Simulation summary

| Crystal | Space group | Case | Theory | Remark | Result |
|---|---|---|---|---|---|
| outward migration of fluorine at the Si-terminated (112) face of tetragonal MoSi2 | - | F coverage 4.8 atoms/nm² (4 per cell), most weakly bound atom moving from its most stable subsurface site (depth ≤ 2.15 Å) to its most stable surface site, the rest staying adsorbed | BEEF-vdW + harmonic transition-state theory on rescaled rev-vdW-DF2 geometries and vibrations | not checked against measurements; a host atom moved far off its site; the highest saddle may be that of a move along the surface; the saddle leads to a state with a displaced host atom | decimal logarithm of the rate constant k in reciprocal seconds at 200 °C 2.6; decimal logarithm of the rate constant k in reciprocal seconds at 300 °C 4.5; decimal logarithm of the rate constant k in reciprocal seconds at 400 °C 5.9 |
| hydroxylated monoclinic ZrO2(-111), with 4.5 bridging OH per nm² | - | surface Zr atom (bonded to 7 O, and to F of the adsorbate; 1.2 Å below the adsorbate-free surface's top heavy atom) beside intact adsorbed hexafluorobutadiene, coverage 0.75 per nm² | HSE06 ΔSCF on r²SCAN+rVV10 geometries | its lab check passed, but had no case like this; its calibration, in a metal, may not carry over; less sure for a transition metal in a compound | BE(Zr 3d5/2) relative to E_vac of the surface prior to adsorption (single-line experimental calibration) 186.75 eV |
| elementary step RhH(CO)4* + O* ⟶ RhH(CO)3* + CO2* on O-precovered Rh(111) at 10.2 O per nm² | - | 1.57 nm² surface supercell | harmonic transition-state theory on optB88-vdW//rev-vdW-DF2 | the same calculation in rev-vdW-DF2 missed its lab check on clean surfaces' barriers; it may split as it lands; the barrier may be too high, as the path starts above the reactants' lowest state; may be too fast, as any rise to the separated fragments isn't counted | lg(k_f/s⁻¹) at 200 °C, site-normalised, unit coverages -3.3; lg(k_f/s⁻¹) at 300 °C, site-normalised, unit coverages -0.5; lg(k_f/s⁻¹) at 400 °C, site-normalised, unit coverages 1.5 |
| amorphous phase of In-Ga-Zn-O with 1:3:2 cation stoichiometry | - | O atom (bonded to 1 In and 2 Ga; 2.85 Å from the defect) at an O vacancy holding one H (charge +1; as H on metal; the missing O was bonded to 3 Ga; nearest metals Ga at 1.8 Å, Ga at 1.8 Å, Ga at 3.3 Å, Ga at 3.4 Å and Ga at 3.4 Å) | HSE06 on r²SCAN geometries | such values missed their lab check; a learned potential made the glass | ¹⁷O NMR quadrupolar coupling parameter C_Q 4.96 MHz |
| 3C-silicon carbide | - | vacancy–hydrogen defect pair (V_Si–H_i), 3C polytype, defect charge -1, C_3v-symmetric configuration | HSE06 at r²SCAN's lattice | - | bond length r(H–C) in the defect centre 1.097 Å |
| h-boron nitride | No. 194 | vacancy–hydrogen defect pair (V_N–H_i), at the measured lattice, charge 0, atom: B with 2 N at 1.44 to 1.51 Å, 1.3 Å from the defect | PBEsol ΔSCF on r²SCAN geometries | such values missed their lab check, which had only other elements | B 1s core-level shift relative to the perfect crystal 0.00 eV |
| amorphous phase of In-Ga-Zn-O with 4:1:1 cation stoichiometry | - | O atom (bonded to 2 Ga and 2 Zn at 1.83 to 2.41 Å), pristine structure from quench run 5 | LAK on r²SCAN geometries | such values missed their lab check; a learned potential made the glass | ¹⁷O NMR quadrupolar coupling parameter C_Q -3.73 MHz |
| Ge(001) 2×1 surface without co-adsorbates | - | reaction F* + H* → HF(g) (recombinative desorption) at neighbouring atoms of two dimers in one row (Ge-F and Sn-H), surface cell area 2.56 nm² | rev-vdW-DF2//r²SCAN+rVV10 | r2SCAN+rVV10 missed its lab check on barriers | ΔE‡ 1.13 eV; backward barrier from the adsorbed products 0.61 eV |
| single layer of MoS2 | - | one impact of a neutral 25 eV F atom, normal incidence, impact line 1.44 Å from one top S atom and 1.89 Å from another top S atom, slab at 0 K, at peak force on the projectile | r²SCAN+rVV10 on r²SCAN geometries | not checked against measurements; one trajectory, not a mean | E_pot relative to the resting slab plus the isolated projectile 5.12 eV |
| O vacancy with added NH near the HfO2/Si(001) interface | - | interface 1 (upper Si(001) against HfO2) + 0.3 Å into a-HfO2 | HISS | one site in one model; a metastable level in HSE06; the passivant doesn't stay bonded at the defect; its rebonding leaves an atom further out short of a bond; the same calculation in HSE06 missed its lab check | defect level (-1/-2) above E_V of silicon 0.64 eV |
| gaseous PdCp2 | - | name: bis(cyclopentadienyl)palladium | PBE0-D3(BJ)//ωB97X-D3(BJ) | not checked against measurements; a ground state's spin is unsure | ionization energy without geometry relaxation 6.14 eV; EA (vertical) 0.54 eV; electron affinity (adiabatic, anion rearranged) 1.38 eV |
| subsurface interstitial N under the Si-terminated MnP-type RhSi(011) surface | - | cell axes ordered b < a < c, 5.1 atoms/nm² of N (4 per cell), weakest-bound adatom at its most stable site no deeper than 2.15 Å, remaining adatoms on the surface | r²SCAN+rVV10 on rescaled rev-vdW-DF2 geometries | the same calculation in rev-vdW-DF2 missed its lab check on pure metals; reference state: metastable, as a structure with another adatom moved lies lower | energy relative to adsorbed N 0.57 eV |
| CuCl2 (001) surface | - | reaction Cu(OiPr)* + Cl* + iPrOH(g) → Cu(OiPr)2* + HCl(g) at a top Cu atom (originally bonded to 4 Cl), surface unit cell of 1.67 nm² | rev-vdW-DF2//r²SCAN+rVV10 | not checked against measurements; a lower magnetic state may exist; a state may be metastable; its electronic state is in doubt | reaction energy for uptake of the ligand 0.88 eV |
| HfSiO4 | I41/amd | Si on Hf's site next to Ti on Hf's site, charge +1, spin 1/2, about C1 symmetry | PBEsol on HSE06 geometries | - | spin population summed over all Hf atoms -0.01 electrons; spin population summed over all O atoms 1.03 electrons; spin population summed over all Si atoms -0.01 electrons; spin population summed over all Ti atoms 0.00 electrons |
| AlN (aluminum nitride) | No. 216 | decohesion between adjacent (110) planes, aluminum and nitrogen in the top layer of each fracture surface, split between planes spaced 1.54 Å apart | r²SCAN | - | unrelaxed E_sep (opening δ = 1.05 Å) 3.870 J/m2; unrelaxed E_sep (opening δ = 1.4 Å) 4.821 J/m2; unrelaxed E_sep (opening δ = 1.9 Å) 5.594 J/m2; unrelaxed E_sep (opening δ = 2.6 Å) 6.045 J/m2; unrelaxed E_sep (opening δ = 3.6 Å) 6.233 J/m2; decohesion energy for complete rigid separation 6.282 J/m2 |
| amorphous In-Ga oxide (In:Ga = 1:2) | - | O atom (bonded to 2 In and 1 Ga; 3.97 Å from the defect) at an O vacancy (charge +2; the missing O was bonded to 1 In and 2 Ga; nearest metals Ga at 2.1 Å, In at 2.1 Å, Ga at 2.2 Å, Ga at 2.6 Å and Ga at 3.4 Å) | r²SCAN | not checked against measurements; a learned potential made the glass; without the cell's charged background, about 0.2 eV higher per unit of positive charge; with the core hole its sign may differ | initial-state O 1s binding energy relative to the average for oxygen in the defect-free film -0.10 eV; ΔE_B(O 1s, initial state) with respect to the same site in the defect-free cell 0.34 eV |
| Nb–N bond cleavage in NbO(OH)2-NHNbO(OH)2 (a cluster model of an oxidized niobium nitride surface) by H3PO4 in aqueous solution | - | extra explicit waters: 3, etchant: 1 M, path: new group binds to the metal first | LC-ωPBE-D3(BJ)/SMD//B3LYP-D4 | this method missed its lab check; the change with temperature is unreliable; the metal has fewer neighbors than in many solids, so may react far more easily than its film; the metal may hold too few waters; ωB97M-V's barriers on metals are below measured ones; forms with a further bridge, which can be much lower, were left out | base-10 logarithm of the per-bond Eyring rate in s⁻¹ at 80 °C and an etchant concentration of 1 mol L⁻¹ 7.5; base-10 logarithm of the per-bond Eyring rate in s⁻¹ at 160 °C and an etchant concentration of 1 mol L⁻¹ 8.6 |
| intermediate in the aqueous oxidation of the Si-P bond of SiH2(OH)-PH2 (a cluster model of phosphorus-doped silicon) by H2O2 with HF | - | 3 further explicit waters, etchant at 1 mol/L, its parts already together, multistep oxidation; at this point: adduct | B3LYP-D4/C-PCM | - | Si–P distance to the leaving group 2.269 Å |
| isolated In adatom at the A-type step (square microfacet) of Ag(111) | - | - | PBEsol | - | energy change for attachment to the step from the lower terrace, relative to the terrace site -0.571 eV |
| cubic yttrium oxide | No. 206 | vanadium on the yttrium site, charge -1, spin 3/2, on the Y site with 6 O at a mean 2.28 Å, about S6 symmetry, nucleus: Y with 6 O at 2.23 to 2.33 Å, 3.45 Å from the atom with the most spin, mean of 6 alike | DD-PBE0 on HSE06 geometries | - | Voronoi atomic spin population ρ 0.001 electrons |
| 6-fold site of α-AlF3(01-12) | - | reaction Al* + 3 F* + CF3COOH(g) → Al vacancy + AlF2(CF3COO)(g) + HF(g) at a top Al atom (originally bonded to 6 F), surface unit cell of 1.92 nm² | r²SCAN+rVV10 | this method missed its lab check on which materials etch | total reaction energy per atom removed 5.52 eV |
| cleavage of the Si–N bond of the silicon nitride cluster model Si(NH2)3-NH2 by HF in aqueous solution | - | 1 explicit waters beyond the reactants, c(etchant) = 1 mol/L, associative | DLPNO-CCSD(T)/CBS//B3LYP-D4 plus ωB97M-V/SMD solvation | this method missed its lab check; the change with temperature is unreliable; ωB97M-V's Si-N barriers are far below those from measured etch rates | base-10 logarithm of the per-bond Eyring rate in s⁻¹ at 80 °C and an etchant concentration of 1 mol L⁻¹ 8.8 |
| C diffusion along the coincidence interface of Ru(0001) with β-Si3N4(0001) | - | 25:3 coincidence cell, rotation angle 30°, Si3N4 strained by 2.6% and 2.6% | RPBE | the same calculation in r2SCAN missed its lab check; an idealized interface | E_seg relative to the most stable bulk Ru site (negative = bound) -1.17 eV |
| bare Si0.5Ge0.5(100), with buckled dimers (p(2×2)) | - | C atom (in C2H5; bonded to 3 H and C) of reacted GaEt3 (split into C4H10Ga (on Ge) and C2H5 (on Si)), coverage 0.82 per nm² | PBEsol ΔSCF on r²SCAN+rVV10 geometries | not checked against measurements; one random arrangement of the alloy; other products may be lower | ΔE_B(C 1s) relative to C bound to 3 H and C in the free Ga(C2H5)3 molecule -1.01 eV |
| amorphous HfOF2 | - | reaction Hf* + 4 F* + 2 Hacac(g) → Hf vacancy + HfF2(acac)2(g) + 2 HF(g) at a top Hf atom (originally bonded to 6 F), 1.39 nm² cell | ωB97M-V//r²SCAN+rVV10 | r2SCAN+rVV10 missed its lab check on which materials etch; one site of one small amorphous model | total reaction energy per atom removed 2.30 eV |
| clean Ru(0001) | - | band of the antisymmetric N-C stretch of CH3 bonded to N (mixed with the rock of CH3 bonded to N; one mode per cell) at the reacting site before the step NMe2* → MeN=CH2* + H* (earlier: NMe2 is adsorbed alone), 1.0 nm² supercell | PBEsol | - | ⟨d⟩ of the stretching bonds 1.458 Å |
| a free-standing (-111) film of 5 cation layers cut from monoclinic (P21/c) HfO2 | - | with 4 × (O replaced by NH) on each face per 44 Å² cell | one-shot HSE06 on r²SCAN+rVV10 orbitals and geometries | not checked against measurements; sensitive to the arrangement of H | ionization energy shift with respect to the bare film (referenced to the bulk band edge, average of both faces) -2.39 eV |
| the reaction Co(Me-amd)2* → Co(CH3NC(CH2)NCH3)(Me-amd)* + H* on Si-terminated CoSi2(111) precovered with 2.7 N(CH3)2 per nm² | - | 1.49 nm² cell, Me-amd: N,N'-dimethylacetamidinate | RPBE//rev-vdW-DF2 | an adsorbed state may be short-lived; the reactant is unbound in this method, so this means little | forward barrier E_a,fwd, referenced to the adsorbed reactant 1.08 eV |
| vitreous InGaZnO4 | - | reaction Zn-O + H2 → Zn-H + H-O of one molecule with one Zn-O bond, at a representative 2.06 Å Zn–O bond, attacked Zn coordinated by 5 O, leaving O by 2 Zn and 2 In at 84°, 115° and 138° to the bond | r²SCAN+rVV10 | barely checked against measurements; a learned potential made the glass; probably about 0.2 eV too low, to judge by coupled cluster on molecules; the search is unsure in glasses with a metal; reducing the cations instead may be far more favourable | E_TS (vs. free gas + empty glass) 1.46 eV; E_act with respect to the molecule's most favorable state next to the bond 0.95 eV |
| gas-phase dissociation Hf(GeH3)(NMe2)3⁻ → Hf(NMe2)3 + GeH3⁻ | - | - | ωB97M-V//ωB97X-D3(BJ) | not checked against measurements; the ion is at best metastable; a dipole-bound anion wouldn't show in this basis | dissociation energy (T = 0 K) 1.34 eV |
| amorphous phase of In-Ga-Zn-O with 5:1:3 cation stoichiometry | - | Zn atom (bonded to 5 O; 3.98 Å from the defect) at an O vacancy (charge 0; the missing O was bonded to 2 In and 2 Zn; nearest metals Zn at 1.6 Å, Zn at 1.7 Å, In at 2.0 Å, In at 2.3 Å and Ga at 3.3 Å) | r²SCAN | such values missed their lab check; a learned potential made the glass; the structure isn't a minimum in HSE06 | ⁶⁷Zn quadrupolar coupling constant C_Q -20.2 MHz; electric field gradient asymmetry parameter 0.79 |
| Cl/Si(111) (1 ML, one Cl on each top Si) | - | C atom (in C4H10AlO; bonded to 3 H and C; one of 2 alike) of reacted AlMe2(OiPr) (split into C4H10AlClO (with Cl from the slab, with no bond to the surface) and CH3 (on Si)), coverage = 0.87/nm2 | PBEsol ΔSCF on r²SCAN+rVV10 geometries | not checked against measurements; other products may be lower | chemical shift of the C 1s binding energy against C with 3 H and one C as neighbours in the free AlMe2(OiPr) molecule -0.75 eV |